Calculated properties

TASK gives Li5Ni3N3 (P-62m) (remark: not checked against measurements) a spin-summed Fermi surface area of 26.6 Å⁻², an average carrier speed at the Fermi level of 6.61 ×10⁵ m/s and a density of states at the Fermi level of 0.280 states/(eV atom).
optB88-vdW//r2SCAN+rVV10 gives a full inhibitor layer of N,N-dimethylaniline (bound by PhNMe2 → C8H10N* + ½ H2) on pristine Ru(0001) (inhibitor coverage 1.9 nm⁻² (molecules), 1.57 nm² cell) (remark: r2SCAN+rVV10 missed its lab check on layers' densities and losses) an average ΔE of reaction per molecule of -2.04 eV and a reaction energy of putting back the most weakly held molecule of -1.54 eV.
LAK on r2SCAN geometries predicts that an O atom (bonded to 3 Ga; 3.09 Å from the defect) (the lower in coupling of 2 such) at an O vacancy (charge +2; the missing O was bonded to 3 Ga; nearest metals Ga at 2.6 Å, Ga at 2.8 Å, Ga at 2.8 Å, Ga at 3.0 Å and Ga at 3.2 Å) in amorphous Ga2O3 (remark: such values missed their lab check; a learned potential made the glass) has a nuclear quadrupole coupling constant C_Q of ¹⁷O of 6.13 MHz.
LC-ωPBE-D3(BJ)/SMD//B3LYP-D4 with no outer waters predicts that the aqueous conversion of [Cu(C2O4)(H2O)4] (octahedral, doublet, ligand bound by 2 carboxyl O) to [Cu(C2O4)(H2O)3] (square pyramidal, doublet, ligand bound by 2 carboxyl O) (balanced by liquid water; ligand, in any protonation state: oxalate) (remark: not checked against measurements) has a ΔG° at 25 °C of -8.9 kJ/mol.
r2SCAN-D4//ωB97X-D3(BJ) predicts that MoO2I2 + HCHO → Mo(HCOO)(OH)I2 (addition, gas phase) (remark: not checked against measurements) has a 298 K reaction enthalpy of -24.4 kJ/mol.
RPBE//rev-vdW-DF2 gives decomposition of adsorbed Mo(CH3)Cl4 to adsorbed MoCl4 and adsorbed CH3 on the Mo(321) surface (remark: this method puts whole depositions too far uphill) a ΔEr (each adsorbed species calculated separately) of -0.94 eV.
LC-ωPBE-D3(BJ)/SMD//B3LYP-D4 gives the reaction of H3PO4 with Si(OH)(OSiH3)3 in aqueous solution to form H2O and Si(OSiH3)3(OP(O)(OH)2) (pure water as a continuum only, non-dissociated solutes at 1 mol/L) (remark: checked against only a few measurements) a free-energy change ΔG from reactants to products at 25 °C of 2.5 kJ/mol.
ωB97M-V/SMD//B3LYP-D4 predicts that the aqueous cleavage of the Si-O bond of Si(C3H7)(OH)2-OSiH3 (a cluster model of a low-k film or a silane's monolayer) by acid hydrolysis with H3O⁺ (3 further explicit waters, etchant at 1 mol/L, associative path) (remark: this method missed its lab check; in ωB97M-V/SMD it lies below a neighboring minimum, so is no barrier from that side; probably too high, as the hydronium must stay beside the bond) has a ΔG‡(TS1) relative to separated reactants (Si–O formation + 2 H transfers, 25 °C) of 88.4 kJ/mol.
r2SCAN+rVV10 predicts that a free-standing (110) slab of polar orthorhombic (Pca21) Hf0.5Zr0.5O2 with 6 cation layers (P ∥ c, alternating Hf/Zr planes, unpassivated) (remark: not checked against measurements) has an E_surf (mean of both faces) of 1.94 J/m^2, an energy above the bulk monoclinic (P21/c) polymorph of 783.9 meV per cation, a polymorph energy of the bulk from which the slab was cut, measured from the monoclinic (P21/c) bulk of 39.3 meV per cation and a magnitude of the vacuum potential step across the slab of 0.00 eV.
HISS gives an interstitial H2 molecule in amorphous In-Ga-Zn oxide (In:Ga:Zn = 10:1:1) (Fermi level at the bottom of the conduction band, with H2 gas as the reference state) (remark: a learned potential made the glass; not checked against measurements) a σ(E_form) over void-adjacent sites (intact H2, q = 0) of 0.16 eV.
r2SCAN on HSE06 geometries predicts that interstitial Ge in diamond cubic Si (Fd-3m) (charge +1, spin 1/2, about C3v symmetry, nucleus: Si with 4 Si at 2.35 to 2.38 Å, 5.09 Å from the atom with the most spin) (remark: this charge is never the stable one; probably depends on the cell's size) has an atomic spin population (Voronoi partitioning) of 0.033 electrons.
HSE06-D3//r2SCAN+rVV10 gives BuPO3H2 adsorbed on hydroxylated monoclinic ZrO2(-111), with 4.5 bridging OH per nm² (coverage 0.75 per nm², reacted: split into C4H10PO3 (on Zr) and H (on O), 1 O-H bond opened) (remark: not checked against measurements; other products may be lower) a ΔE_ads, reactive, from the gas phase (exothermic < 0) of -3.09 eV.
ωB97M-V//ωB97X-D3(BJ) predicts that the gas-phase dissociative ionization e⁻ + SiH3(CH2Ph) → SiH3 + CH2Ph⁺ + 2 e⁻ (remark: not checked against measurements) has a minimum energy thermochemically required for the reaction at 0 K of 10.42 eV.
HSE06 on r2SCAN geometries gives a Zn atom (neighbours O at 1.96, 1.98, 1.98, 2.02 and 2.36 Å; nearest metal Ga at 3.07 Å; 2.06 Å from the defect) at an O vacancy holding one H (charge 0; as H on metal; the missing O was bonded to 2 Ga and 1 Zn; nearest metals Ga at 1.6 Å, Ga at 1.8 Å, Zn at 2.1 Å, Ga at 3.2 Å and Ga at 3.3 Å) in Ga-Zn-O in the amorphous phase (Ga:Zn at. ratio 2:1) (remark: not checked against measurements; a learned potential made the glass; the isotropic part lacks core polarization; this form is never the stable one in HSE06) an a_iso(⁶⁷Zn) of -4.6 MHz, a zinc-67 principal hyperfine parameter A of smallest magnitude of -4.2 MHz, a ⁶⁷Zn hyperfine principal value (intermediate in magnitude) of -4.7 MHz and a principal value of A(⁶⁷Zn) with the largest magnitude of -4.8 MHz.
r2SCAN predicts that a freestanding 3.08-nm-thick (100)-oriented thin film of Ir (Fm-3m, #225) (16 monolayers) (remark: this method missed its lab check on elements' work functions) has a workfunction ϕ of 5.65 eV.
r2SCAN gives an In atom (neighbours O at 2.07, 2.11, 2.12, 2.18 and 2.24 Å; H at 2.43 Å; nearest metal Zn at 3.05 Å; 2.43 Å from the defect) at interstitial H (charge 0; as H on metal; nearest metals Zn at 1.8 Å, In at 2.4 Å, Zn at 2.5 Å, In at 2.9 Å and Ga at 3.2 Å) in reduced-density amorphous InGaZnO4 (ρ = 5.53 g cm⁻³) (remark: a learned potential made the glass; this method's Ga and In couplings were 30 to 70% too small in two measured radicals; the isotropic part lacks core polarization; this form is never the stable one in HSE06) an isotropic hyperfine interaction with the indium-115 nucleus of -108 MHz, a principal hyperfine parameter Aii of ¹¹⁵In (smallest in magnitude) of -104 MHz, a principal value of A(¹¹⁵In) with the second-largest magnitude of -109 MHz and a largest-magnitude eigenvalue of the In-115 hyperfine matrix of -110 MHz.
r2SCAN on r2SCAN+rVV10 geometries gives the reaction P-O + H2O → P-OH + H-O of one molecule with one P-O bond in amorphous Si28B6P4O75 (BPSG, 3 B : 2 P : 14 Si) (single representative site, bond length 1.56 Å, bond angle 151° at the leaving O, nearest neighbors 4 O for the attacked P and 1 P and 1 Si for the leaving O) (remark: barely checked against measurements; the glass is a bond-switching model; other bonds change too; probably about 0.2 eV too low, to judge by coupled cluster on molecules; the highest of 2 saddles; the H passes by way of another atom; includes the molecule's move from another atom, where it may react more easily; a higher saddle may lie on the way) an activation energy relative to the molecule's lowest-energy state next to the bond of 2.19 eV.
LC-ωPBE-D3(BJ)/SMD//B3LYP-D4 gives the cleavage of the Si–O bond by aqueous H2PO4⁻ in the SiF3-OSiH3 cluster model of SiO2 (with 3 extra explicit water molecules and 1 M etchant, via an associative route) (remark: this method missed its lab check) a relative Gibbs energy of intermediate 4 (adduct, 25 °C, separated reactants taken as zero) of -7.7 kJ/mol, a Gibbs energy change from the separated reactants to the fifth transition state (Si–O bond rupture) at 25 °C of 8.4 kJ/mol and a ΔG of the product complex vs. separated reactants (25 °C) of -5.8 kJ/mol.
r2SCAN + Boltzmann transport with a constant mean free path predicts that half-Heusler MgPtSb (r²SCAN geometry) (remark: not checked against measurements) has a Δρ⊥/ρ0 (orbital, averaged over three axes, Bλ = 100 T·nm) of 0.85 %, a Δρ⊥/ρ0 (orbital, averaged over three axes, Bλ = 1000 T·nm) of 21 %, an orbital contribution to the longitudinal magnetoresistance at Bλ = 100 T nm, averaged over x, y and z of 1.1 % and an orbital contribution to the longitudinal magnetoresistance at Bλ = 1000 T nm, averaged over x, y and z of 20 %.
r2SCAN-D4//ωB97X-D3(BJ) predicts that cleavage of the CClBr–Br bond in gas-phase CClBr2 (remark: not checked against measurements) has a bond dissociation energy at 0 K of 2.46 eV.
r2SCAN+rVV10 gives the ligand transfer O* + Hhfac → O-H* + hfac*, which hands hfac to a top Al atom (originally bonded to 3 O) on pristine amorphous Al2O3 surface (cell area 1.11 nm²) (remark: one patch of a glass that a learned potential made) a zero-point correction to the adsorption energy before reaction of 0.04 eV and a zero-point vibrational energy correction to the reaction energy, separated reactants to product of 0.05 eV.
PBEsol ΔSCF on r2SCAN+rVV10 geometries gives a surface Ti atom (bonded to 8 Si, and to Cl of the adsorbate; 0.1 Å above the adsorbate-free surface's top heavy atom) beside reacted MoO2Cl2 (split into ClMoO2 (on Si and Ti) and Cl (on Ti)) on bare C54-TiSi2(001) (coverage 0.64 per nm²) (remark: its lab check passed, but had no case like this; the thin slab distorts; the surface is metastable, as it has a lower form; other products may be lower) a Ti 2p3/2 core-level shift with respect to the substrate line of 0.87 eV.
optB88-vdW//rev-vdW-DF2 gives the dissociation of adsorbed Ni(CH2CHCH2)2 into adsorbed Ni(CH2CHCH2)(CH2CHCH) and H on the Ni/Si-terminated NiSi(111) surface (remark: this method puts whole depositions too far uphill) a ΔEr (each adsorbed species calculated separately) of -0.68 eV.
LDA on r2SCAN+rVV10 geometries predicts that a free-standing (-111) film of 2 cation layers cut from monoclinic (P21/c) HfO2 (with 4 H2O taken up on each face per 44 Å² cell) (remark: not checked against measurements; some molecules are loosely bound and turn easily; sensitive to the arrangement of H) has a magnitude of the vacuum potential step across the slab of 0.00 eV.
r2SCAN on PBEsol geometries predicts that interstitial B at the 1/2⟨111⟩ screw dislocation in Ta (Im-3m) (Burgers vector 1/2⟨111⟩, line along ⟨111⟩, one defect per 8.5 Å of line) (remark: this method missed its lab check) has a segregation energy to the dislocation, sign chosen so that positive means attraction of 0.68 eV.
HSE06 (relaxed in HSE06) predicts that interstitial oxygen in amorphous indium gallium zinc oxide (In:Ga:Zn = 3:1:2) (at a site where it rests at charge 0 as a peroxide ion, with O bonded to In at 2.12 Å, In at 2.20 Å, and O bonded to Zn at 2.03 Å, In at 2.19 Å, In at 2.27 Å, Fermi level at the conduction band minimum, against ½O2) (remark: a learned potential made the glass; not checked against measurements, and a related check on crystals missed; one site in one model) has a defect formation energy, q = 0 of 1.08 eV, a defect formation energy, q = -1 of 0.37 eV and a defect formation energy, q = -2 of -0.50 eV.
r2SCAN+rVV10 gives Ti-doped t-ZrO2 (P42/nmc, 6.25% Ti on cation sites) (epitaxially strained to the (001) plane of the polar phase at -2% biaxial strain, in its own lowest-energy orientation, single Zr30Ti2O64 SQS) a V per cation of 33.38 Å3 and a half the trace of the in-plane stress tensor (tensile positive) of -3.0 GPa.
r2SCAN+rVV10 predicts that a neutral Si atom on In's site in clean InP(001)-2×4 with mixed dimers (2.77 nm² cell) has a Bader charge of the Si atom (in the top atomic layer) of 0.31 e, a Bader charge of the Si atom (in the second atomic layer (a fourfold site next to one cation)) of 1.35 e, a Bader charge of the Si atom (in the second atomic layer (a fourfold site next to two cations)) of 0.65 e, a Bader charge of the Si atom (in the second atomic layer (a threefold site next to one cation)) of 0.78 e, a Bader charge of the Si atom (in the fourth atomic layer) of 2.01 e and a Bader charge of the Si atom (in the sixth atomic layer) of 1.97 e.
r2SCAN+rVV10 gives HfCp2Cl2 adsorbed on amorphous SiO2 with 4.1 OH per nm² (associative (non-dissociative) adsorption at 0.69 nm⁻²) (remark: one small patch, and a learned potential made the glass; the surface is metastable, as it has a lower form) a shortest donor-H-to-acceptor distance in O-H···Cl hydrogen bonds from the surface of 2.19 Å, a largest Δd(Hf-Cl) on adsorption of 0.078 Å, a largest Δd(Hf-C) on adsorption of -0.071 Å and a largest change in carbon-carbon bond length on adsorption of 0.014 Å.
scalar-relativistic r2SCAN gives the Ar + Sn system (two neutral atoms in free space) (unrestricted formalism, lowest electronic state obtained) a twice the total spin projection (2S_z) at 0.6 Å of 2, a twice the total spin projection (2S_z) at 0.7 Å of 2, a twice the total spin projection (2S_z) at 0.8 Å of 2, a twice the total spin projection (2S_z) at 0.9 Å of 2, a twice the total spin projection (2S_z) at 1 Å of 2 and a twice the total spin projection (2S_z) at 1.1 Å of 2.
optB88-vdW//rev-vdW-DF2 gives OH adlayer on Al-terminated Al3Ta(110) (A = 1.4 nm²) (remark: not checked against measurements; the surface itself rearranges; at best metastable in rev-vdW-DF2; lies above a mixture of thinner and denser layers in rev-vdW-DF2; may be far too high, as forms that rebuild the surface were set aside) a ΔEf per adsorbate at 17.2 nm^-2 vs. H2O(g) and H2(g), mean of -1.34 eV.
HSE06 gives Cl in an interstitial position (Cl_i) in ordered In0.125Al0.875N (Cm, #8) (atomically ordered alloy) (remark: a lower state may be missing; not converged with the cell's size; a charge may not be stable; this method missed its lab check on levels) an E_ZPL (hole capture, initial charge -1) of 3.15 eV, a Franck–Condon shift for hole capture at charge -1 of 0.93 eV, a mean energy of the phonons coupled to hole capture by a centre of charge -1 of 66 meV, a lower-bound Huang-Rhys factor for capture of a hole by the defect with charge -1 of 14.2, a classical barrier for nonradiative hole capture in charge state -1 of 1.31 eV and a peak photon energy emitted if hole capture by the -1 charge state is radiative of 2.21 eV.